Computed values

1. KAg2PS4 (space group I-42m, no. 121): revPBE computed minimum direct band gap 2.05 eV